Calculated properties

- ordered Ga₁.₂₅Al₁.₇₅O₄ (R3m, no. 160), temperature: 300: Boltzmann equation in PET-MAD, on a structure that the potential relaxed and DFT didn't isotropic average of the lattice thermal conductivity κl at room temperature from MLP-based BTE calculations 3.23 W/(m K), lattice contribution to the thermal conductivity at room temperature, maximum over all directions (Boltzmann transport, machine-learnt potential) 3.86 W/(m K), lowest directional lattice thermal conductivity at room temperature from the Boltzmann transport equation with a machine-learning interatomic potential 1.97 W/(m K), lattice thermal conductivity anisotropy ratio κ_max/κ_min at room temperature (BTE, machine-learned potential) 1.95, κL,avg (300 K, isotopically pure, BTE, MLIP) 3.36 W/(m K), avg. phonon linewidth/frequency (300 K, BTE, ML potential) 1.92 %
- Mo₂O₄(P₂O₇) (Pc, no. 7), temperature: 300: Boltzmann equation in PET-MAD, on a structure that the potential relaxed and DFT didn't isotropic average of the lattice thermal conductivity κl at room temperature from MLP-based BTE calculations 1.55 W/(m K), lattice contribution to the thermal conductivity at room temperature, maximum over all directions (Boltzmann transport, machine-learnt potential) 2.29 W/(m K), lowest directional lattice thermal conductivity at room temperature from the Boltzmann transport equation with a machine-learning interatomic potential 1.10 W/(m K), lattice thermal conductivity anisotropy ratio κ_max/κ_min at room temperature (BTE, machine-learned potential) 2.07, κL,avg (300 K, isotopically pure, BTE, MLIP) 1.56 W/(m K), avg. phonon linewidth/frequency (300 K, BTE, ML potential) 4.83 %
- Bi3Ni2TaO9 (P3c1), temperature: 300: Boltzmann equation in PET-OMat, on a structure that the potential relaxed and DFT didn't (remark: without scattering by spins) isotropic average of the lattice thermal conductivity κl at room temperature from MLP-based BTE calculations 1.69 W/(m K), lattice contribution to the thermal conductivity at room temperature, maximum over all directions (Boltzmann transport, machine-learnt potential) 2.00 W/(m K), lowest directional lattice thermal conductivity at room temperature from the Boltzmann transport equation with a machine-learning interatomic potential 1.54 W/(m K), lattice thermal conductivity anisotropy ratio κ_max/κ_min at room temperature (BTE, machine-learned potential) 1.30, κL,avg (300 K, isotopically pure, BTE, MLIP) 1.72 W/(m K), a-axis lattice thermal conductivity at room temperature (BTE, machine-learned potential) 1.54 W/(m K)
- CuRhO₂ (P6₃/mmc, no. 194), temperature: 300, grain: 50: Boltzmann equation in PET-MAD, on a structure that the potential relaxed and DFT didn't isotropic average of the lattice thermal conductivity κl at room temperature from MLP-based BTE calculations 57.50 W/(m K), lattice contribution to the thermal conductivity at room temperature, maximum over all directions (Boltzmann transport, machine-learnt potential) 59.23 W/(m K), lowest directional lattice thermal conductivity at room temperature from the Boltzmann transport equation with a machine-learning interatomic potential 54.04 W/(m K), lattice thermal conductivity anisotropy ratio κ_max/κ_min at room temperature (BTE, machine-learned potential) 1.10, κL,avg (300 K, isotopically pure, BTE, MLIP) 58.98 W/(m K), avg. phonon linewidth/frequency (300 K, BTE, ML potential) 1.37 %
- Sn2GeO6 (P42/mnm), temperature: 300: Boltzmann equation in PET-MAD, on a structure that the potential relaxed and DFT didn't isotropic average of the lattice thermal conductivity κl at room temperature from MLP-based BTE calculations 28.14 W/(m K), lattice contribution to the thermal conductivity at room temperature, maximum over all directions (Boltzmann transport, machine-learnt potential) 29.84 W/(m K), lowest directional lattice thermal conductivity at room temperature from the Boltzmann transport equation with a machine-learning interatomic potential 27.30 W/(m K), lattice thermal conductivity anisotropy ratio κ_max/κ_min at room temperature (BTE, machine-learned potential) 1.09, κL,avg (300 K, isotopically pure, BTE, MLIP) 29.56 W/(m K), avg. phonon linewidth/frequency (300 K, BTE, ML potential) 0.92 %
- Y5Mg4In17Sn4N30 (P3), temperature: 300, grain: 50: Boltzmann equation in PET-MAD, on a structure that the potential relaxed and DFT didn't isotropic average of the lattice thermal conductivity κl at room temperature from MLP-based BTE calculations 20.37 W/(m K), lattice contribution to the thermal conductivity at room temperature, maximum over all directions (Boltzmann transport, machine-learnt potential) 22.87 W/(m K), lowest directional lattice thermal conductivity at room temperature from the Boltzmann transport equation with a machine-learning interatomic potential 15.35 W/(m K), lattice thermal conductivity anisotropy ratio κ_max/κ_min at room temperature (BTE, machine-learned potential) 1.49, κL,avg (300 K, isotopically pure, BTE, MLIP) 20.61 W/(m K), avg. phonon linewidth/frequency (300 K, BTE, ML potential) 0.40 %
- AlNb₃O₆ (P6₃22, no. 182), temperature: 300: Boltzmann equation in PET-MAD, on a structure that the potential relaxed and DFT didn't isotropic average of the lattice thermal conductivity κl at room temperature from MLP-based BTE calculations 22.23 W/(m K), lattice contribution to the thermal conductivity at room temperature, maximum over all directions (Boltzmann transport, machine-learnt potential) 27.05 W/(m K), lowest directional lattice thermal conductivity at room temperature from the Boltzmann transport equation with a machine-learning interatomic potential 12.58 W/(m K), lattice thermal conductivity anisotropy ratio κ_max/κ_min at room temperature (BTE, machine-learned potential) 2.15, κL,avg (300 K, isotopically pure, BTE, MLIP) 22.30 W/(m K), avg. phonon linewidth/frequency (300 K, BTE, ML potential) 0.74 %
- K₂ZnV₂O₇ (P4̄2₁m, no. 113), temperature: 300: Boltzmann equation in PET-MAD, on a structure that the potential relaxed and DFT didn't isotropic average of the lattice thermal conductivity κl at room temperature from MLP-based BTE calculations 0.87 W/(m K), lattice contribution to the thermal conductivity at room temperature, maximum over all directions (Boltzmann transport, machine-learnt potential) 1.01 W/(m K), lowest directional lattice thermal conductivity at room temperature from the Boltzmann transport equation with a machine-learning interatomic potential 0.57 W/(m K), lattice thermal conductivity anisotropy ratio κ_max/κ_min at room temperature (BTE, machine-learned potential) 1.77, κL,avg (300 K, isotopically pure, BTE, MLIP) 0.87 W/(m K), avg. phonon linewidth/frequency (300 K, BTE, ML potential) 6.68 %
- Sc₂O₃ (Ia3̄, no. 206), temperature: 300: Boltzmann equation in PET-MAD, on a structure that the potential relaxed and DFT didn't isotropic average of the lattice thermal conductivity κl at room temperature from MLP-based BTE calculations 12.63 W/(m K), lattice contribution to the thermal conductivity at room temperature, maximum over all directions (Boltzmann transport, machine-learnt potential) 12.63 W/(m K), lowest directional lattice thermal conductivity at room temperature from the Boltzmann transport equation with a machine-learning interatomic potential 12.63 W/(m K), lattice thermal conductivity anisotropy ratio κ_max/κ_min at room temperature (BTE, machine-learned potential) 1.00, κL,avg (300 K, isotopically pure, BTE, MLIP) 12.63 W/(m K), avg. phonon linewidth/frequency (300 K, BTE, ML potential) 1.30 %; vs measured: thermal conductivity 16.5 W/(m K) (bixbyite, 303 K, undoped)
- PbHfO₄ (P2/m, no. 10), temperature: 300: Boltzmann equation in PET-MAD, on a structure that the potential relaxed and DFT didn't isotropic average of the lattice thermal conductivity κl at room temperature from MLP-based BTE calculations 11.97 W/(m K), lattice contribution to the thermal conductivity at room temperature, maximum over all directions (Boltzmann transport, machine-learnt potential) 14.38 W/(m K), lowest directional lattice thermal conductivity at room temperature from the Boltzmann transport equation with a machine-learning interatomic potential 9.57 W/(m K), lattice thermal conductivity anisotropy ratio κ_max/κ_min at room temperature (BTE, machine-learned potential) 1.50, κL,avg (300 K, isotopically pure, BTE, MLIP) 12.01 W/(m K), avg. phonon linewidth/frequency (300 K, BTE, ML potential) 1.67 %
- AcZnAsO (P4/nmm, no. 129), temperature: 300: Boltzmann equation in PET-MAD, on a structure that the potential relaxed and DFT didn't isotropic average of the lattice thermal conductivity κl at room temperature from MLP-based BTE calculations 4.66 W/(m K), lattice contribution to the thermal conductivity at room temperature, maximum over all directions (Boltzmann transport, machine-learnt potential) 6.09 W/(m K), lowest directional lattice thermal conductivity at room temperature from the Boltzmann transport equation with a machine-learning interatomic potential 1.78 W/(m K), lattice thermal conductivity anisotropy ratio κ_max/κ_min at room temperature (BTE, machine-learned potential) 3.42, κL,avg (300 K, isotopically pure, BTE, MLIP) 4.68 W/(m K), avg. phonon linewidth/frequency (300 K, BTE, ML potential) 2.81 %
- KInSb4 (Pnma), temperature: 300: Boltzmann equation in PET-MAD, on a structure that the potential relaxed and DFT didn't isotropic average of the lattice thermal conductivity κl at room temperature from MLP-based BTE calculations 1.08 W/(m K), lattice contribution to the thermal conductivity at room temperature, maximum over all directions (Boltzmann transport, machine-learnt potential) 2.19 W/(m K), lowest directional lattice thermal conductivity at room temperature from the Boltzmann transport equation with a machine-learning interatomic potential 0.48 W/(m K), lattice thermal conductivity anisotropy ratio κ_max/κ_min at room temperature (BTE, machine-learned potential) 4.58, κL,avg (300 K, isotopically pure, BTE, MLIP) 1.09 W/(m K), avg. phonon linewidth/frequency (300 K, BTE, ML potential) 2.16 %
- Rb₃CuSiTe₄ (Cm, no. 8), temperature: 300: Boltzmann equation in PET-MAD, on a structure that the potential relaxed and DFT didn't isotropic average of the lattice thermal conductivity κl at room temperature from MLP-based BTE calculations 0.34 W/(m K), lattice contribution to the thermal conductivity at room temperature, maximum over all directions (Boltzmann transport, machine-learnt potential) 0.43 W/(m K), lowest directional lattice thermal conductivity at room temperature from the Boltzmann transport equation with a machine-learning interatomic potential 0.27 W/(m K), lattice thermal conductivity anisotropy ratio κ_max/κ_min at room temperature (BTE, machine-learned potential) 1.64, κL,avg (300 K, isotopically pure, BTE, MLIP) 0.35 W/(m K), avg. phonon linewidth/frequency (300 K, BTE, ML potential) 5.73 %
- Cd2SiS4 (I-4), temperature: 300: Boltzmann equation in PET-MAD, on a structure that the potential relaxed and DFT didn't isotropic average of the lattice thermal conductivity κl at room temperature from MLP-based BTE calculations 4.39 W/(m K), lattice contribution to the thermal conductivity at room temperature, maximum over all directions (Boltzmann transport, machine-learnt potential) 4.80 W/(m K), lowest directional lattice thermal conductivity at room temperature from the Boltzmann transport equation with a machine-learning interatomic potential 3.56 W/(m K), lattice thermal conductivity anisotropy ratio κ_max/κ_min at room temperature (BTE, machine-learned potential) 1.35, κL,avg (300 K, isotopically pure, BTE, MLIP) 4.47 W/(m K), avg. phonon linewidth/frequency (300 K, BTE, ML potential) 1.98 %
- GeIr₂S₃ (P2₁, no. 4), temperature: 300, grain: 20: Boltzmann equation in PET-MAD, on a structure that the potential relaxed and DFT didn't isotropic average of the lattice thermal conductivity κl at room temperature from MLP-based BTE calculations 10.52 W/(m K), lattice contribution to the thermal conductivity at room temperature, maximum over all directions (Boltzmann transport, machine-learnt potential) 12.20 W/(m K), lowest directional lattice thermal conductivity at room temperature from the Boltzmann transport equation with a machine-learning interatomic potential 8.91 W/(m K), lattice thermal conductivity anisotropy ratio κ_max/κ_min at room temperature (BTE, machine-learned potential) 1.37, κL,avg (300 K, isotopically pure, BTE, MLIP) 10.66 W/(m K), avg. phonon linewidth/frequency (300 K, BTE, ML potential) 0.78 %
- CsCuSiTe₃ (P2₁3, no. 198), temperature: 300: Boltzmann equation in PET-MAD, on a structure that the potential relaxed and DFT didn't isotropic average of the lattice thermal conductivity κl at room temperature from MLP-based BTE calculations 0.26 W/(m K), lattice contribution to the thermal conductivity at room temperature, maximum over all directions (Boltzmann transport, machine-learnt potential) 0.26 W/(m K), lowest directional lattice thermal conductivity at room temperature from the Boltzmann transport equation with a machine-learning interatomic potential 0.26 W/(m K), lattice thermal conductivity anisotropy ratio κ_max/κ_min at room temperature (BTE, machine-learned potential) 1.00, κL,avg (300 K, isotopically pure, BTE, MLIP) 0.26 W/(m K), avg. phonon linewidth/frequency (300 K, BTE, ML potential) 3.87 %
- Y₂Ge₂O₇ (Fd3̄m, no. 227), temperature: 300: Boltzmann equation in PET-MAD, on a structure that the potential relaxed and DFT didn't isotropic average of the lattice thermal conductivity κl at room temperature from MLP-based BTE calculations 8.82 W/(m K), lattice contribution to the thermal conductivity at room temperature, maximum over all directions (Boltzmann transport, machine-learnt potential) 8.82 W/(m K), lowest directional lattice thermal conductivity at room temperature from the Boltzmann transport equation with a machine-learning interatomic potential 8.82 W/(m K), lattice thermal conductivity anisotropy ratio κ_max/κ_min at room temperature (BTE, machine-learned potential) 1.00, κL,avg (300 K, isotopically pure, BTE, MLIP) 8.87 W/(m K), avg. phonon linewidth/frequency (300 K, BTE, ML potential) 1.91 %
- Rb2V2WTeO12 (C2), temperature: 300: Boltzmann equation in PET-MAD, on a structure that the potential relaxed and DFT didn't isotropic average of the lattice thermal conductivity κl at room temperature from MLP-based BTE calculations 1.54 W/(m K), lattice contribution to the thermal conductivity at room temperature, maximum over all directions (Boltzmann transport, machine-learnt potential) 1.98 W/(m K), lowest directional lattice thermal conductivity at room temperature from the Boltzmann transport equation with a machine-learning interatomic potential 1.10 W/(m K), lattice thermal conductivity anisotropy ratio κ_max/κ_min at room temperature (BTE, machine-learned potential) 1.81, κL,avg (300 K, isotopically pure, BTE, MLIP) 1.54 W/(m K), avg. phonon linewidth/frequency (300 K, BTE, ML potential) 3.17 %
- RbCdSb (Pbca), temperature: 300: Boltzmann equation in PET-MAD, on a structure that the potential relaxed and DFT didn't isotropic average of the lattice thermal conductivity κl at room temperature from MLP-based BTE calculations 0.60 W/(m K), lattice contribution to the thermal conductivity at room temperature, maximum over all directions (Boltzmann transport, machine-learnt potential) 0.83 W/(m K), lowest directional lattice thermal conductivity at room temperature from the Boltzmann transport equation with a machine-learning interatomic potential 0.35 W/(m K), lattice thermal conductivity anisotropy ratio κ_max/κ_min at room temperature (BTE, machine-learned potential) 2.35, κL,avg (300 K, isotopically pure, BTE, MLIP) 0.61 W/(m K), avg. phonon linewidth/frequency (300 K, BTE, ML potential) 3.10 %
- Zn₂SnGeN₄ (P4̄m2, no. 115), temperature: 300, grain: 20: Boltzmann equation in PET-MAD, on a structure that the potential relaxed and DFT didn't isotropic average of the lattice thermal conductivity κl at room temperature from MLP-based BTE calculations 53.68 W/(m K), lattice contribution to the thermal conductivity at room temperature, maximum over all directions (Boltzmann transport, machine-learnt potential) 58.95 W/(m K), lowest directional lattice thermal conductivity at room temperature from the Boltzmann transport equation with a machine-learning interatomic potential 43.15 W/(m K), lattice thermal conductivity anisotropy ratio κ_max/κ_min at room temperature (BTE, machine-learned potential) 1.37, κL,avg (300 K, isotopically pure, BTE, MLIP) 62.89 W/(m K), avg. phonon linewidth/frequency (300 K, BTE, ML potential) 0.45 %
- PbP₂N₄ (Pna2₁, no. 33), temperature: 300: Boltzmann equation in PET-MAD, on a structure that the potential relaxed and DFT didn't isotropic average of the lattice thermal conductivity κl at room temperature from MLP-based BTE calculations 5.31 W/(m K), lattice contribution to the thermal conductivity at room temperature, maximum over all directions (Boltzmann transport, machine-learnt potential) 5.86 W/(m K), lowest directional lattice thermal conductivity at room temperature from the Boltzmann transport equation with a machine-learning interatomic potential 5.02 W/(m K), lattice thermal conductivity anisotropy ratio κ_max/κ_min at room temperature (BTE, machine-learned potential) 1.17, κL,avg (300 K, isotopically pure, BTE, MLIP) 5.32 W/(m K), avg. phonon linewidth/frequency (300 K, BTE, ML potential) 1.07 %
- TiGeO4 (Cmmm), temperature: 300: Boltzmann equation in PET-MAD, on a structure that the potential relaxed and DFT didn't isotropic average of the lattice thermal conductivity κl at room temperature from MLP-based BTE calculations 17.83 W/(m K), lattice contribution to the thermal conductivity at room temperature, maximum over all directions (Boltzmann transport, machine-learnt potential) 25.04 W/(m K), lowest directional lattice thermal conductivity at room temperature from the Boltzmann transport equation with a machine-learning interatomic potential 12.71 W/(m K), lattice thermal conductivity anisotropy ratio κ_max/κ_min at room temperature (BTE, machine-learned potential) 1.97, κL,avg (300 K, isotopically pure, BTE, MLIP) 18.11 W/(m K), avg. phonon linewidth/frequency (300 K, BTE, ML potential) 2.46 %
- Rb₂Sr₃Sb₄ (Pnma, no. 62), temperature: 300: Boltzmann equation in PET-MAD, on a structure that the potential relaxed and DFT didn't isotropic average of the lattice thermal conductivity κl at room temperature from MLP-based BTE calculations 0.83 W/(m K), lattice contribution to the thermal conductivity at room temperature, maximum over all directions (Boltzmann transport, machine-learnt potential) 0.84 W/(m K), lowest directional lattice thermal conductivity at room temperature from the Boltzmann transport equation with a machine-learning interatomic potential 0.83 W/(m K), lattice thermal conductivity anisotropy ratio κ_max/κ_min at room temperature (BTE, machine-learned potential) 1.01, κL,avg (300 K, isotopically pure, BTE, MLIP) 0.83 W/(m K), avg. phonon linewidth/frequency (300 K, BTE, ML potential) 2.10 %
- HfTe₂O₆ (P2₁/c, no. 14), temperature: 300: Boltzmann equation in PET-MAD, on a structure that the potential relaxed and DFT didn't isotropic average of the lattice thermal conductivity κl at room temperature from MLP-based BTE calculations 1.45 W/(m K), lattice contribution to the thermal conductivity at room temperature, maximum over all directions (Boltzmann transport, machine-learnt potential) 1.65 W/(m K), lowest directional lattice thermal conductivity at room temperature from the Boltzmann transport equation with a machine-learning interatomic potential 1.31 W/(m K), lattice thermal conductivity anisotropy ratio κ_max/κ_min at room temperature (BTE, machine-learned potential) 1.27, κL,avg (300 K, isotopically pure, BTE, MLIP) 1.45 W/(m K), avg. phonon linewidth/frequency (300 K, BTE, ML potential) 3.80 %